Formula & Theory & HSE06 separation of the Weyl nodes closest to the Fermi level [Å⁻¹] & log10 of the conduction electron concentration in cm⁻³ at room temperature (HSE06) \\
\hline
sulphotsumoite (Bi$_{3}$STe$_{2}$) & HSE06 with spin-orbit coupling & 0.00 & 19.3 \\